Crystal & Symmetry & Case & Method & Result \\
\hline
intermetallic CuAu$_8$Sn$_2$ & Immm & - & r²SCAN & states at the Fermi level 0.30 per eV per atom \\
RbNa$_2$YCl$_6$ (rubidium sodium yttrium chloride) & R3 & - & r2SCAN+rVV10 & electron density of states mass 18 m_e; effective density of conduction states at 300 K 1.9e+21 per cm³; distance to the next conduction band 0.01 eV; hole mass 7.5 m_e; hole density of states mass 16 m_e; effective density of valence states at 300 K 1.6e+21 per cm³ \\
SrAg$_6$O$_4$ (strontium silver oxide) & Pnna & - & r²SCAN & formation energy -0.7 eV per atom \\
Bi2InS4I & C2/m & - & r2SCAN+rVV10 & hole mass (along b) 0.49 m_e; hole mass (at 8° from a) 3.0 m_e; hole mass (at 8° from the normal to the ab plane) 6.7 m_e \\
intermetallic V$_2$Ni$_2$Ga & Cmmm & - & r²SCAN & magnetic moment 0.0 μB per atom \\
Ga3BN4 & Cm & - & r²SCAN & electron mass (along b) 0.27 m_e; electron mass (at 15° from the normal to the ab plane) 0.27 m_e; electron mass (at 15° from a) 0.31 m_e \\
Mg2BeBr6 & C2/c & - & r2SCAN+rVV10 & calculated least direct gap 5.02 eV \\
calcium borohydride diammoniate (Ca(NH$_3$)$_2$(BH$_4$)$_2$) & Pbcn & - & r2SCAN+rVV10 shifted to the HSE06 gap & onset of direct absorption at 1 per μm 7.23 eV; calculated onset above band gap 0.06 eV; onset of direct absorption at 10 per μm 7.80 eV; direct absorption at 589 nm 0.00 per μm; efficiency of an ideal solar cell 0.5 μm thick by direct absorption 0.0 % \\
Ni9Zn2Sn & P4/mmm & 119Sn Mössbauer spectrum & r²SCAN & isomer shift against CaSnO3 or SnO2 (Sn) 1.38 mm/s; quadrupole splitting (Sn) -0.08 mm/s; field gradient Vzz (Sn) 0.91 ×10²¹ V/m²; field gradient's asymmetry (Sn) 0.00 \\
intermetallic Y$_6$Cu$_2$In & Immm & - & r²SCAN & plasma frequency 1.64 eV; rms Fermi velocity 1.91 ×10⁵ m/s; resistivity times mean free path 38.0 ×10⁻¹⁶ Ω m²; lowest plasma frequency 1.47 eV; highest plasma frequency 1.79 eV; resistivity times mean free path along best axis 31.5 ×10⁻¹⁶ Ω m² \\
LaVON$_2$ & P1 & - & r²SCAN & mean Bader charge (La) 2.06 e; mean Bader charge (V) 2.04 e; mean Bader charge (O) -1.28 e; mean Bader charge (N) -1.41 e \\
KAsBr$_3$ & C2/m & - & r2SCAN+rVV10 & volume 38 Å³ per atom \\